DFT results

crystal  functional  remark  reaction energy at infinite separation of the adsorbed species [eV]
reaction MoH(Cp)* → Mo(Cp)* + H* on Mo(110)  r²SCAN+rVV10//rev-vdW-DF2  this method puts whole depositions too far uphill  0.04